DFT results

Crystal & Symmetry & Theory & Result \\
\hline
La4CoAg2 & C2/m & r²SCAN & formation energy -0.12 eV/atom \\
tetragonal Fe$_{2}$CoGe & P4/mmm & r²SCAN & plasma frequency 6.28 eV; rms Fermi velocity 5.50 ×10⁵ m/s; resistivity times mean free path 8.23 ×10⁻¹⁶ Ω m²; lowest plasma frequency 6.22 eV; highest plasma frequency 6.32 eV; resistivity times mean free path along best axis 8.11 ×10⁻¹⁶ Ω m² \\
rhombohedral YScTeSe & R3m & r²SCAN & plasmonic quality −ε1/ε2 at 633 nm 0.45; sunlight absorbed by an opaque piece 52 %; daylight through a 10 nm film 55 %; width of hyperbolic range 0.00 eV; mean interband ε2 from 800 to 2500 nm 34 \\
trigonal Ni$_{3}$Bi$_{2}$ & P$\bar{3}$m1 & r²SCAN+rVV10 & interband ε2 (3 eV) 10; interband ε2 (5 eV) 6.2 \\
trigonal Y$_{2}$ZrRh$_{3}$ & P$\bar{3}$m1 & r²SCAN & bulk modulus 132 GPa \\
monoclinic PbHg$_{3}$Br$_{8}$ & C2/m & r²SCAN+rVV10 & nearest neighbours (Hg–Br) 2.52 Å; nearest neighbours (Pb–Br) 2.97 Å \\
Ca5Mg4 & C2/m & r²SCAN & reflectance (450 nm) 64 %; reflectance (550 nm) 70 %; reflectance (633 nm) 73 %; reflectance (650 nm) 74 % \\
orthorhombic Ta$_{6}$Nb$_{5}$Al & Immm & r²SCAN & states at the Fermi level 1.12 per eV per atom \\
orthorhombic Y$_{2}$Ag$_{3}$In & Fmmm & r²SCAN & unscreened plasma energy of free electrons 3.95 eV; least unscreened plasma energy over polarisations 3.63 eV; lowest plasmon 11.41 eV; plasmonic quality −ε1/ε2 at 633 nm 0.63; sunlight absorbed by an opaque piece 37 %; daylight through a 10 nm film 41 % \\
orthorhombic FeNi$_{2}$ & Immm & r²SCAN & reflectance (450 nm) 63 %; reflectance (550 nm) 65 %; reflectance (633 nm) 66 %; reflectance (650 nm) 66 % \\
orthorhombic V$_{5}$Fe$_{5}$Si$_{6}$ & Amm2 & r²SCAN & nearest neighbours (Fe–Fe) 2.33 Å; nearest neighbours (Fe–Si) 2.37 Å; nearest neighbours (V–Si) 2.43 Å \\
monoclinic Zr$_{2}$Ta$_{3}$Si$_{4}$ & P2$_{1}$/c & r²SCAN & elastic constant (C11) 339 GPa; elastic constant (C12) 133 GPa; elastic constant (C13) 99.1 GPa; elastic constant (C22) 347 GPa; elastic constant (C23) 95.8 GPa; elastic constant (C33) 365 GPa \\
tetragonal CaAg$_{4}$Zn$_{2}$ & I4/mmm & r²SCAN & interband ε2 (3 eV) 5.6; interband ε2 (5 eV) 4.0 \\
trigonal La$_{6}$Ag$_{2}$Au & P$\bar{3}$m1 & r²SCAN & shear modulus 15.8 GPa; Young's modulus 42.4 GPa; Poisson ratio 0.34; density 7.55 g/cm³; hydrostatic bulk modulus 44.2 GPa; universal anisotropy index 0.30 \\
tetragonal Ca$_{2}$Pd$_{3}$PtSi$_{4}$ & P$\bar{4}$m2 & r²SCAN & plasma frequency 5.20 eV; rms Fermi velocity 6.65 ×10⁵ m/s; resistivity times mean free path 12.5 ×10⁻¹⁶ Ω m²; lowest plasma frequency 3.64 eV; highest plasma frequency 5.83 eV; resistivity times mean free path along best axis 9.66 ×10⁻¹⁶ Ω m² \\
Y4SnC2S & P-6m2 & HSE & computed band gap 0.00 eV \\
tetragonal Ce$_{2}$Hf$_{2}$O$_{5}$Se$_{2}$ & I4/mmm & HSE & computed band gap 2.32 eV \\
triclinic CuTa$_{2}$F$_{12}$ & P$\bar{1}$ & r²SCAN+U+rVV10 & energy above hull 0.0 meV/atom; density 5.55 g/cm³; formation energy with spin-orbit coupling -3.167 eV/atom \\
triclinic Fe$_{4}$(OH)$_{12}$·H$_{2}$O & P1 & r²SCAN+U & formation energy -1.26 eV/atom \\
Cu4Au3Ga & Immm & r²SCAN & resistivity times mean free path along worst axis 16.4 ×10⁻¹⁶ Ω m² \\
tetragonal Ta$_{2}$Ni$_{9}$Sn & P4/mmm & r²SCAN & bulk modulus 213 GPa \\
orthorhombic ZrRhPtCu & Pmmm & r²SCAN & permittivity at 633 nm (ε1) 26; permittivity at 633 nm (ε2) 40 \\
Rb3Pb4F12 & Im-3 & r²SCAN & volume 21.5 Å³/atom \\
orthorhombic BaVS$_{3}$ & Pnma & r²SCAN & hole mass (along a) 2.5 m_e; hole mass (along b) 4.4 m_e; hole mass (along c) 22 m_e \\
triclinic C$_{26}$H$_{18}$Mn$_{4}$N$_{20}$O$_{10}$ & P$\bar{1}$ & r²SCAN+rVV10 & formation energy -0.23 eV/atom \\
tetragonal PdPtZn$_{2}$ & P4/mmm & r²SCAN & plasma frequency 7.39 eV; rms Fermi velocity 12.4 ×10⁵ m/s; resistivity times mean free path 11.4 ×10⁻¹⁶ Ω m²; lowest plasma frequency 6.49 eV; highest plasma frequency 8.92 eV; resistivity times mean free path along best axis 7.85 ×10⁻¹⁶ Ω m² \\
rhombohedral GeTa$_{3}$(PO$_{4}$)$_{6}$ & R3 & r²SCAN & energy above hull 7 meV/atom; cohesive energy 5.97 eV/atom; density 4.23 g/cm³; formation energy with spin-orbit coupling -2.547 eV/atom \\
CaMg30NiO32 & P4/mmm & r²SCAN+U & electron mass (along c) 29 m_e \\
orthorhombic AgCuCo$_{2}$F$_{8}$ & Cmmm & r²SCAN+U & nearest neighbours (Cu–F) 1.93 Å; nearest neighbours (Co–F) 2.01 Å; nearest neighbours (Ag–F) 2.17 Å \\
TiRuIr2 & P4/mmm & r²SCAN & interband ε2 (3 eV) 32; interband ε2 (5 eV) 8.3 \\
monoclinic Sr$_{2}$AgNpO$_{6}$ & C2/m & r²SCAN & hole mass (along b) 1.3 m_e; hole mass (along c) 1.8 m_e \\
tetragonal Rh$_{8}$Pd & I4/mmm & r²SCAN & interband ε2 (3 eV) 16; interband ε2 (5 eV) 3.9 \\